Computed values

| compound | space group | case | method | remark | highest optical phonon frequency at Γ [cm⁻¹] |
|---|---|---|---|---|---|
| tetragonal In₄SbPBi₂ | I4̄ | (001) biaxial strain, ε = +2% | GGA-PBEsol | without LO-TO splitting | 279 |